PBEsol + Boltzmann transport run on monoclinic CoGe (remark: the same calculation in r2SCAN missed its lab check) finished: electron MFP at 295 K from the ρλ product and phonon-limited resistivity (ρλ/ρ), xx, along a = 5.70 nm, mean free path λ = ρλ/ρ_ph at 295 K, yy component along b = 9.12 nm, λ_zz at 295 K from ρλ/ρ_ph = 4.61 nm, current-weighted electron mean free path at 295 K, xx, along a = 7.23 nm, electron MFP weighted by current contribution, yy component along b, T = 295 K = 10.3 nm, current-weighted electron mean free path at 295 K, zz = 5.77 nm